Calculations on the second intermediate in the cleavage of the Ge–Sn bond of the GeSn cluster model Ge(OH)3-SnH3 by HF2⁻ in aqueous solution (3 further explicit waters, etchant at 1 mol/L, associative path; at this point: with the bond broken and a new group on the center) with B3LYP-D4/C-PCM yield a Ge-Sn distance (bond to the leaving group) of 4.282 Å, a Ge-F distance (new bond) of 1.763 Å and an angle between the new bond and the bond to the leaving group of 155 degrees. Calculations on Ge in place of Zr at the 180° domain wall on (010) in polar orthorhombic (Pca21) ZrO2 (with the tetragonal pattern kept and the polar layers in register, charge 0, defect at (0, 0, 0) of the non-polar parent's cell, one defect per 54 Å² of wall) with r2SCAN+rVV10 (remark: not checked against measurements; the wall slides freely from some places) yield a binding energy to the wall (positive if they attract) of 0.685 eV. With rev-vdW-DF2//r2SCAN+rVV10, we obtain for an inhibitor layer of butanethiol (bound by BuSH + NH2* → C4H9S* + NH3) on amorphous Si2N2O substrate exposing 1.7 NH2, 3.4 OH and 3.4 NH sites per square nanometer (1.18 nm² supercell) (remark: r2SCAN+rVV10 missed its lab check on layers' densities and losses; another form might fill its gaps; one patch of a glass that a learned potential made; the slab has a lower form; this layer may not form) a reaction energy per added molecule (from 0.8 to 1.7 per nm²) of -0.15 eV. With r²SCAN, we obtain for H_i diffusion in VSi2 in P6222, #180 (remark: not checked against measurements) a migration barrier for diffusion in three dimensions (without zero-point energy) of 0.51 eV and a migration barrier for diffusion in three dimensions (with zero-point energy) of 0.50 eV. Calculations on the reaction [C4H7O2]* + HfCp(NMe2)3 → NMe2* + [C4H7O2]Hf(C5H5)(NMe2)2 (HfCp(NMe2)3 = (cyclopentadienyl)tris(dimethylamido)hafnium) at a full inhibitor layer of butanoic acid (bound by nPrCOOH + OH* → C4H7O2* + H2O; 3.4 per nm²), less one molecule per cell, on amorphous SiO2 with 4.1 OH per 100 Å² of surface (1.45 nm² supercell) with optB88-vdW//r2SCAN+rVV10 (remark: not checked against measurements; one patch of a glass that a learned potential made; the separated products may be too high; the slab has a lower form) yield a reaction energy (from the separated reactants to the separated products) of -0.41 eV. With r2SCAN+rVV10, we obtain for one triplet O2 molecule in a-SiBCN (8 at.% H, Si28B24N54C8H10 supercell) (at rest in the lowest-energy site of one cell, centered 2.66 Å from the nearest atom of the pristine glass, shortest contact O–H 2.27 Å) (remark: the glass is a bond-switching model; the search can miss sites where the gas takes an electron or reacts; another electronic state may be lower; a lower site may be missing) a harmonic wavenumber of the guest with the glass held still (highest mode) of 1380 cm-1, a harmonic wavenumber of the guest with the glass held still (2nd highest mode) of 120 cm-1, a harmonic wavenumber of the guest with the glass held still (3rd highest mode) of 80 cm-1, a harmonic wavenumber of the guest with the glass held still (4th highest mode) of 70 cm-1, a harmonic wavenumber of the guest with the glass held still (5th highest mode) of 50 cm-1 and a harmonic wavenumber of the guest with the glass held still (6th highest mode) of 50 cm-1. With r2SCAN+rVV10, we obtain for a shorted MIM capacitor with a wurtzite Al0.67Sc0.33N(0001) dielectric and Ta(111) electrodes (8 cation planes thick, ordered alloy with zigzag chains of the rarer cation, bcc Ta strained to fit the film, single domain, at the interface that the polarization points toward) (remark: not checked against measurements; the electrode is strained by up to 5.3%; an electrode reconstructed; an interface reacted) a distance from the film's outermost cations to the electrode's first plane of 2.01 Å, a buckling of the electrode's first plane of 0.37 Å, a Bader charge of the nearer half of the electrode of 0.49 e/nm², a mean Bader charge of the film's outermost N of -2.19 e and a greatest height of the film's N beyond its outermost cations of 1.83 Å. With optB86b-vdW on r2SCAN geometries, we obtain for dissolved W in MoN in Pnma (rich limits set by the pure elements or spontaneous vacancies, ignoring other compounds) (remark: not checked against measurements; the perfect host can distort, which makes this less sure; this route is in doubt) an equilibrium activation energy of diffusion as an interstitial, from its most stable site (Mo-rich) of 10.70 eV and an equilibrium activation energy of diffusion as an interstitial, from its most stable site (N-rich) of 11.78 eV. With HISS, we obtain for the F dopant at the O site of amorphous In-Zn-O with cation ratio In:Zn = 1:2 (EF at the CBM, chemical potentials referenced to ½F2 and ½O2) (remark: a learned potential made the glass; not checked against measurements; some sites trap no further electrons) a standard deviation over sites of the formation energy (charge +1) of 0.30 eV. Calculations on the reaction In(CH3)3(g) → In(CH3)2* + CH3* (dissociative adsorption; In(CH3)2 goes to the N atom and CH3 to the Al atom) at two bonded surface atoms (bare Al and bare N) on clean AlN(10-10) surface (1.23 nm² surface cell) with RPBE//r2SCAN+rVV10 (remark: not checked against measurements) yield a reaction energy (from the separated reactants to the product) of -1.25 eV. Calculations on the reaction Ni(acac)2* → Ni(acac)* + acac* on Al/Ni-terminated NiAl(110) precovered with 12.2 Al per nm² (1.64 nm² cell, acac: acetylacetonate) with RPBE//rev-vdW-DF2 (remark: an adsorbed state may be short-lived; the barrier may be far too high, as the path may not begin at the reactant's lowest pose; the saddle has no imaginary mode on a rigid slab; the saddle is mainly another motion than the bond's breaking; the top lies below the separated reactants or products) yield an activation barrier from the adsorbed reactant of -0.26 eV. With LDA, we obtain for ZrO2:Y (Pca2₁, 6.25% cation-site substitution, 1.56% of O sites vacant for charge balance) (uniform switching with polar-spacer interchange, (001) film, ε_biax = -2%, one quasirandom Zr30Y2O63 cell) (remark: the same calculation in r2SCAN+rVV10 missed its lab check; real films switch at far lower fields) an intrinsic coercive field from the path's steepest slope (forward) of 10.8 MV/cm and an intrinsic coercive field from the path's steepest slope (backward) of 8.8 MV/cm. Calculations on the reaction PhCOOH → C7H5O2* + H* (by O-H scission; PhCOOH = benzoic acid) on bare Ru(0001) (1.01 nm² cell, gas at 10 Pa) with transition-state theory on optB88-vdW//r2SCAN+rVV10 (remark: r2SCAN+rVV10 missed its lab check on sticking probabilities) yield a Arrhenius activation energy of the reaction from the adsorbed state (250 °C) of 0.34 eV, a log10 of the rate constant of the reaction from the adsorbed state in s⁻¹ (250 °C) of 9.6, a log10 of the reverse rate constant in s⁻¹ (250 °C) of 2.5 and a log10 of the reaction probability per collision (250 °C) of 0.0. With r2SCAN+rVV10, we obtain for the reaction H* + H* → H2(g) (recombinative desorption) at neighbouring atoms of two dimers in one row (Si-H and Si-H) on H-covered Si0.5Ge0.5(001)-2×1, strained to the lattice of Si (−2.0%) (2.36 nm² cell) (remark: not checked against measurements; one random arrangement of the alloy) a reaction energy (to the separated products) of 2.37 eV, a reaction energy (to the adsorbed products, before desorption) of 2.33 eV and a desorption energy of the gaseous product of 0.04 eV. Calculations on an O atom (neighbours Ga at 1.90 Å (which has 4 O), Ga at 1.93 Å (4 O), Ga at 1.99 Å (4 O); 2.31 Å from the defect) at an O vacancy holding one H (charge +1; as H on metal; the missing O was bonded to 3 Ga; nearest metals Ga at 1.7 Å, Ga at 2.0 Å, Ga at 2.0 Å, Ga at 2.9 Å and Ga at 3.1 Å) in a-Ga2O3 with LAK on r2SCAN geometries (remark: such values missed their lab check; a learned potential made the glass; the sign means little, as η is near 1) yield a quadrupole coupling C_Q of ¹⁷O of 4.08 MHz and a field-gradient asymmetry η of 0.98. With ωB97M-V//ωB97X-D3(BJ), we obtain for the gas-phase dissociation Co(CO)2(NO)(PH3)⁺ → Co(CO)2(PH3)⁺ + NO (remark: not checked against measurements; far from the other functionals; spin-contaminated) a dissociation energy at 0 K of 0.82 eV. Calculations on C at the asymmetric 31° grain boundary (-5 -3 4)/(-3 2 1) in θ-CuAl2 (lowest arrangement found, 3.63 solute atoms per nm²) with LAK + Landauer transport (remark: the same calculation in r2SCAN missed its lab check on pure metals' clean boundaries; the solute changed the boundary's structure; a lower structure may exist) yield a specific resistance added to the clean boundary's of 0.238 fΩ m², a specific resistance of 1.27 fΩ m², a mean electron reflection probability (incident from the (-5 -3 4) grain) of 54.9 %, a mean electron reflection probability (incident from the (-3 2 1) grain) of 53.5 % and a Landauer conductance per area of 0.4258 ×10¹⁵ S/m². Calculations on the gas-phase reaction Sb(OiPr)3 + H2O → Sb(OH)(OiPr)2 + iPrOH with transition-state theory on CCSD(T)//PBE0-D3(BJ) (remark: not checked against measurements; the barrier from the reactants' complex may be much higher) yield a log10 of the rate per molecule in s⁻¹ under 100 Pa of the co-reactant (200 °C) of -2.8, a log10 of the rate per molecule in s⁻¹ under 100 Pa of the co-reactant (300 °C) of -2.0 and a log10 of the rate per molecule in s⁻¹ under 100 Pa of the co-reactant (400 °C) of -1.4. Calculations on YAuIn in P-62m, #189 (r2SCAN-relaxed structure) with LAK yield a product ρλ of resistivity and mean free path (constant mean free path, along a) of 68.4 ×10⁻¹⁶ Ω m², a product ρλ of resistivity and mean free path (constant mean free path, along c) of 10.7 ×10⁻¹⁶ Ω m² and a product ρλ of resistivity and mean free path (constant mean free path, from the conductivity's mean over directions) of 24.4 ×10⁻¹⁶ Ω m². Calculations on the gas-phase dissociation GeMeBr3⁻ → GeBr3 + CH3⁻ with ωB97M-V//ωB97X-D3(BJ) (remark: not checked against measurements) yield a dissociation energy at 0 K of 4.72 eV. Calculations on an adsorbed titanium cluster of 3 atoms on clean distorted cubic TaN(100) with PBEsol (remark: a soft, vacancy-free slab, unlike the real crystal; the same calculation in r2SCAN+rVV10 missed its lab check; reactions weren't searched for, so a lower one may exist) yield an energy of a form that breaks surface bonds, relative to the lowest intact form of -0.91 eV. With RPBE//r2SCAN+rVV10, we obtain for the reaction 1/2 I2(g) → I(surface) on RuAl(110) slab, initially bare, with I surface coverage of 1.0 atoms per square nanometre (1.00 nm² surface cell) (remark: r2SCAN+rVV10 missed its lab check; its electronic state is in doubt; r2SCAN+rVV10's magnetism here may be an artefact) a mean reaction energy (from zero up to this coverage) of -1.65 eV. With r²SCAN, we obtain for a Ti-for-B substitution in cubic BN (in the q = +1 charge state) a displacement of Ti from the lattice site of 0.00 Å. With PBEsol, we obtain for TiO2 in the rutile structure with Ga on 2 of the Ti sites and 1 O site left vacant in 16 formula units (space group Cm, lowest-energy configuration sampled, fully relaxed at zero pressure, a ≤ b in the parent rutile frame) (remark: not checked against measurements) a lattice constant a of 4.595 Å, a lattice constant b of 4.595 Å, a lattice constant c of 2.949 Å, a volume per formula unit of 31.13 Å³ and a largest deviation of a cell angle from 90° of 1.0 degrees. Calculations on an adlayer of atomic I on Pt(111) (1.29 nm² cell) with optB88-vdW//rev-vdW-DF2 yield a mean formation energy per adsorbate (0.8 per nm², against I2(g)) of -1.77 eV, a mean formation energy per adsorbate (1.6 per nm², against I2(g)) of -1.72 eV, a mean formation energy per adsorbate (2.3 per nm², against I2(g)) of -1.67 eV, a mean formation energy per adsorbate (3.1 per nm², against I2(g)) of -1.63 eV, a mean formation energy per adsorbate (3.9 per nm², against I2(g)) of -1.56 eV and a mean formation energy per adsorbate (4.7 per nm², against I2(g)) of -1.50 eV. With r2SCAN-D4/SMD//B3LYP-D4, we obtain for the aqueous Si(GeH3)(OH)2-GeH3 + OH⁻ reaction (Si–Ge cleavage, SiGe cluster model) (explicit solvation by 3 further H2O, 1 mol dm⁻³ etchant, by an associative mechanism) (remark: this method missed its lab check; in ωB97M-V/SMD it lies below a neighboring minimum, so is no barrier from that side) a Gibbs energy of the second transition state relative to the separated reactants (Si-Ge breaks, 25 °C) of -5.1 kJ/mol. Calculations on an O atom (bonded to 3 In and 1 Ga; 3.04 Å from the defect) at interstitial H (charge -1; as H on metal; nearest metals In at 1.8 Å, In at 2.2 Å, In at 2.5 Å, In at 3.0 Å and In at 3.2 Å) in a-InGaO (In:Ga = 2:1) with r²SCAN (remark: such values missed their lab check; a learned potential made the glass; usually not the lowest form at this charge; includes a lasting rearrangement of the glass) yield a quadrupole coupling C_Q of ¹⁷O of 3.02 MHz and a field-gradient asymmetry η of 0.33. Calculations on an O atom (bonded to 2 Ga and 1 Zn; 3.17 Å from the defect) at interstitial H (charge -1; as H on metal; nearest metals In at 1.8 Å, Zn at 2.2 Å, Zn at 2.9 Å, Zn at 2.9 Å and Ga at 3.1 Å) in amorphous indium gallium zinc oxide with an atomic ratio of In:Ga:Zn = 1:3:2 with r²SCAN (remark: such values missed their lab check; a learned potential made the glass; usually not the lowest form at this charge; includes a lasting rearrangement of the glass) yield a quadrupole coupling C_Q of ¹⁷O of 4.50 MHz and a field-gradient asymmetry η of 0.27. With one-shot HSE06 on r2SCAN+rVV10 orbitals and geometries, we obtain for a free-standing (011) film of 8 cation layers cut from non-polar orthorhombic (Pbcn) Hf0.5Zr0.5O2 (indexed on a 4.9 × 5.7 × 5.2 Å cell, Hf and Zr in alternate planes, bare) (remark: not checked against measurements; the k-mesh can miss a band edge) an electron affinity (from the bulk band edge, face with the higher vacuum level) of 2.34 eV and an electron affinity (from the bulk band edge, face with the lower vacuum level) of 2.06 eV. With rev-vdW-DF2//r2SCAN+rVV10, we obtain for the etch reaction NiCl2(s) + dmpe(g) → NiCl2(dmpe)(g) (dmpe = 1,2-bis(dimethylphosphino)ethane) of NiCl2 in its bulk form in R-3m (remark: only r2SCAN+rVV10 has a lab check's verdict; another spin state is close in energy) an overall reaction energy per atom removed of -1.24 eV. With transition-state theory on optB88-vdW//r2SCAN+rVV10, we obtain for the reaction O-H* + Hf(MeCp)2Me2 → O-Hf(MeCp)Me2* + MeCpH (Hf(MeCp)2Me2 = dimethylbis(methylcyclopentadienyl)hafnium) at a full inhibitor layer of butanethiol (bound by BuSH + OH* → C4H9S* + H2O; 3.3 per nm²), less one molecule per cell, on amorphous HfO2 with 6.7 OH per 100 Å² of surface (1.19 nm² slab cell, gas phase at 10 Pa) (remark: not checked against measurements; an unconfirmed saddle; one patch of a glass that a learned potential made; with estimated vibrations) a log10 of the rate constant of the reaction from the adsorbed state in s⁻¹ (250 °C) of 0.1. With rev-vdW-DF2, we obtain for the surface reaction *BH → *B + *H on the Mo(110) surface already carrying 23.2 boron atoms per nm² (surface cell area 1.12 nm²) a B-H distance in the transition state (breaking bond) of 1.56 Å, a magnitude of the transition state's imaginary frequency (rigid slab) of 367 cm-1, a net Bader charge on the adsorbate in the transition state of -0.48 e and a zero-point correction to the forward barrier of -0.07 eV.